Computed values

crystal; symmetry; case; functional; calculated minimum direct band gap [eV]
wolframite InTaO₄; P2/c; under uniaxial strain of -1% in the [100] direction; HSE06@PBE; 5.667